At the PBEsol on HSE06 geometries level, the model's 3 O atoms bonded to two Al and one Ga in the amorphous Al2O3 in a stack of amorphous Al2O3 on amorphous InGaZnO4 (remark: atoms' shifts narrowly missed their lab check; one small model of the interface; the band offset between the layers probably has the wrong sign) shows a ⟨ΔEB⟩ of O 1s (initial state, zero at the mean line inside the amorphous InGaZnO4) of -0.82 eV, a minimum initial-state ΔBE(O 1s) vs. mean line in the a-InGaZnO4 interior of -1.29 eV and a highest initial-state O 1s binding energy shift with respect to the average inside the a-InGaZnO4 of -0.09 eV. At the rev-vdW-DF2 level, an ordered monolayer of the thiol C11H24S (R-SH → RS* + ½ H2, R = undecyl) on bare Mo(110) (4.09 molecules per nm², 2 per cell) (remark: this kind of calculation missed its lab check; such changes were mostly too negative) shows a work function shift ΔΦ on coating of -1.85 eV. According to rev-vdW-DF2, the elementary step cyclo[C(CHC)CHCCHCHCH]* + O* -> cyclo[C(CHC)CCCHCHCH]* + OH* on the Ru(0001) surface (remark: this method missed its lab check; a much lower path may exist) has an activation energy relative to the separately adsorbed reactants of 2.15 eV. At the scalar-relativistic ωB97M-V level, an isolated neutral Sc–Ir atom pair (lowest electronic state found, relative to the separate atoms) (remark: not checked against measurements) shows an interatomic potential at 0.7 Å of 668.6 eV, an interatomic potential at 0.8 Å of 384.0 eV and an interatomic potential at 0.9 Å of 225.0 eV. At the PBEsol on HSE06 geometries level, the mean line of the regular C atoms inside the 4H-SiC in a stack of nitrided SiO2 layer on the basal faces of 4H-SiC (remark: one small model of the interface) shows a site-to-site standard deviation of the initial-state C 1s binding energy shift of 0.09 eV. According to B3LYP-D4/C-PCM, the first intermediate in the aqueous cleavage of the Ge-Si bond of Ge(OSiH3)3-SiH3 (a cluster model of SiGe under its native oxide) by HF2⁻ (3 further explicit waters, etchant at 1 mol/L, associative path; at this point: adduct) has a Ge–Si(leaving group) distance of 2.385 Å, a Ge–F distance to the incoming group of 2.003 Å and a new bond–leaving group bond angle of 85 degrees. At the ωB97M-V/SMD//B3LYP-D4 with no outer waters level, Ru(C2H5O7P2)(OH)(H2O)3⁻ (aq) (octahedral, doublet, ligand bound by 2 phosphoryl O, protonated at alcohol O and phosphoryl O; ligand, in any protonation state: 1-hydroxyethane-1,1-diphosphonate) shows a highest occupied molecular orbital (HOMO) energy of -8.764 eV, an E_LUMO (possibly a diffuse state) of -0.115 eV, a solvation energy from a continuum solvent model of -398.1 kJ/mol and an electric dipole moment μ (centre-of-mass origin) of 18.46 D. According to HSE06 hybrid DFT, a C interstitial defect in c-silicon (charge +1, spin 1/2, about C2v symmetry, nucleus: Si with 1 C at 1.85 Å and 3 Si at 2.34 to 2.45 Å, 1.85 Å from the atom with the most spin, mean of 2 alike) (remark: the isotropic part lacks core polarization) has an eigenvalue of A(²⁹Si) closest to zero of 31.3 MHz, an intermediate-magnitude principal value of the ²⁹Si hyperfine tensor of 31.8 MHz and a silicon-29 hyperfine interaction along the principal axis of strongest coupling of 32.8 MHz. According to rev-vdW-DF2, the band of the symmetric Mo-Cl stretch of Cl bonded to Mo (one mode per cell) at the reacting site before the step O-MoCl4* + NH3 → O-MoCl3(NH2)* + HCl (earlier: MoCl5 binds at O-H and loses Cl as HCl) on α-cristobalite SiO2(101) slab bearing 4.9 single silanols (≡Si-OH) per square nanometer of surface (1.6 nm² cell) (remark: not checked against measurements) has an IR intensity per cell with the field normal to the surface of 18 km/mol. According to r²SCAN on HSE06 geometries, a substitutional Mn impurity at the Si site in β-silicon nitride in P63/m (charge -1, spin 2, about Cs symmetry, nucleus: Si with 4 N at 1.69 to 1.74 Å, 3.04 Å from the atom with the most spin) has an atomic spin population (Voronoi partitioning) of 0.014 electrons. According to HSE06 on r²SCAN geometries, an O atom (of a hydroxyl; neighbours Ga at 1.88 Å (which has 4 O), In at 2.15 Å (5 O); H at 0.966 Å; 0.97 Å from the defect) at interstitial H (charge +1; as a hydroxyl; nearest metals Ga at 2.4 Å, In at 2.6 Å, Zn at 3.2 Å, Zn at 3.4 Å and Ga at 3.8 Å) in low-density amorphous InGaZnO4 (5.24 g/cm³) (remark: such values missed their lab check; a learned potential made the glass; the structure isn't a minimum in HSE06; the sign means little, as η is near 1) has a ¹⁷O quadrupolar coupling constant C_Q of 7.66 MHz and an asymmetry ηQ of the quadrupole coupling tensor of 0.86. At the harmonic transition-state theory on r²SCAN+rVV10//rev-vdW-DF2 level, dissociation of adsorbed SiCl3N(CH3)2 into SiCl2N(CH3)2* and Cl* on Si-terminated NbSi2(10-12) (remark: the same calculation in rev-vdW-DF2 missed its lab check on barriers) shows a log₁₀ of the forward rate constant kf (s⁻¹) at 200 °C of 5.4, a log₁₀ of the forward rate constant kf (s⁻¹) at 300 °C of 6.5, a log₁₀ of the forward rate constant kf (s⁻¹) at 400 °C of 7.3, a log10 of the backward rate constant in site⁻¹ s⁻¹ at 300 °C and unit coverages of -6.3 and a log10 of the reactive uptake coefficient per gas-surface collision at T = 300 °C of -5.3. According to HSE06 on r²SCAN geometries, GaAs (F-43m) at a substitutional Be doping level of 6.9×10²⁰ cm⁻³ (Ga-site dopant fraction x = 3.12%) (periodic array of neutral dopants, at the undoped r2SCAN lattice, no spin-orbit coupling) (remark: this method missed its lab check) has a Moss–Burstein shift from rigid-band doping of the pure host to the same hole concentration of 0.437 eV, a rigid-band optical mass of the undoped host at the same hole density of 0.403 mₑ and an unscreened Drude plasma frequency of the pure host with equivalent rigid-band hole doping of 1.53 eV. At the PBE0-D3(BJ) level, gaseous PtF5 shows a static dipole moment of 1.60 D, a HOMO energy level of -10.71 eV, a calculated ΔE_HOMO-LUMO of 3.07 eV, a zero-point energy of 29.4 kJ/mol and a standard entropy S° at 298 K of 359 J/(mol K). At the BEEF-vdW on rev-vdW-DF2 geometries level, an ordered monolayer of the thiol C12H26S (R-SH → RS* + ½ H2, R = dodecyl) on bare Au(111) surface (4.58 molecules per nm², 1 per cell) (remark: this kind of calculation missed its lab check; without the metal adatoms that real thiolates bind; such changes were mostly too negative; without the herringbone reconstruction) shows a work function shift ΔΦ on coating of -1.20 eV. According to DFT-LDA, Sc-doped wurtzite GaN with Sc on 8.33% of cation sites ((0001) film at -2% biaxial strain, one quasi-random Ga44Sc4N48 cell, single domain) (remark: not checked against measurements) has a stress-form piezoelectric constant (e33) of 0.68 C m⁻², a stress-form piezoelectric constant (e31) of -0.65 C m⁻², a stress-form piezoelectric constant (e15) of -0.43 C m⁻² and an e31,f piezoelectric coefficient of a substrate-clamped film of -0.85 C m⁻². According to binary-encounter-Bethe (BEB) theory on Hartree-Fock orbitals with an ωB97M-V threshold, gaseous BEtCl (name: chloro(ethyl)boron) (remark: not checked against measurements) has a maximum total ionisation cross section by electron impact of 10.5 Å² and an electron energy at the peak of the ionisation cross section of 72 eV. At the r²SCAN+rVV10 level, polar orthorhombic (Pca21) ZrO2 with Ba on 3.12% of the cation sites and compensating vacancies on 1.56% of the O sites ((001) film at -3% biaxial strain, one quasi-random Zr31BaO63 cell) shows an average volume per cation of 32.87 Å3, an average anion off-centring along the polar direction, relative to the fluorite sites of 0.321 Å and an average in-plane stress (positive = tensile, negative = compressive) of -13.9 GPa. At the LAK + Boltzmann transport with a constant mean free path level, AlB2-type BaGa2 (r2SCAN structure) (remark: the same calculation in r2SCAN missed its lab check; the mean Hall coefficient's sign depends on the scattering that is assumed; so anisotropic that a polycrystal's value can lie far from the mean) shows a weak-field ordinary Hall coefficient at 295 K with the magnetic field along the a axis of -16.0 ×10⁻¹⁰ m³/C, an ordinary part of the weak-field Hall coefficient at 295 K for H//c (RH < 0 if electron-like) of 8.63 ×10⁻¹⁰ m³/C and a direction-averaged ordinary low-field Hall coefficient RH at 295 K (negative for electrons) of -7.81 ×10⁻¹⁰ m³/C. At the HSE06-D3(BJ)//r²SCAN+rVV10 level, the ligand transfer F* + SOCl2 → Cl* + SOFCl, which hands Cl to a top Zn atom (originally bonded to 4 F and 1 O) on fluorinated (10-10) facet of wurtzite-phase ZnO carrying 11.9 F per square nanometre (1.34 nm² cell) (remark: not checked against measurements; the surface is metastable, as it has a lower form) shows an adsorption energy before reaction (negative if bound) of -0.49 eV, a reaction energy from the separated reactants to the adsorbed products, before desorption of -0.23 eV and a ΔE_rxn (separated reactants → separated products, lowest-energy surface configuration found) of -0.72 eV. At the r²SCAN + spin-orbit coupling + Boltzmann transport with a constant relaxation time level, Hf2NiP in P21/m (r2SCAN structure, axes b < a < c) (remark: the same calculation in r2SCAN missed its lab check on Hall coefficients for a constant mean free path; a component's sign depends on the scattering that is assumed; so anisotropic that a polycrystal's value can lie far from the mean) shows a direction-averaged ordinary low-field Hall coefficient RH at 295 K (negative for electrons) of 3.30 ×10⁻¹⁰ m³/C. At the ωB97X-D3(BJ) level, the transition state of the gas-phase abstraction SiH2Cl2 + H → SiH2Cl + HCl (doublet path) shows an interatomic distance R(Si-Cl) of the cleaving bond of 2.97 Å, a breaking-bond Si-Cl MBO of 0.25, an incipient H–Cl bond distance of 1.66 Å and a forming-bond H-Cl Mayer BO of 0.38. At the r²SCAN-D4//ωB97X-D3(BJ) level, the gas-phase dissociative ionization e⁻ + LaCl2(OMe) → LaCl2 + OCH3⁺ (rearranged) + 2 e⁻ (remark: not checked against measurements) shows a 0 K thermochemical threshold energy of 12.18 eV. At the r2SCAN meta-GGA level, an In atom (bonded to 5 O at 2.03 to 2.28 Å) in amorphous indium gallium zinc oxide with an atomic ratio of In:Ga:Zn = 2:1:2 (defect-free, quenched sample 4) (remark: such values missed their lab check, which had only other elements; a learned potential made the glass) shows a C_Q(¹¹⁵In) of -369 MHz and an asymmetry ηQ of the quadrupole coupling tensor of 0.60.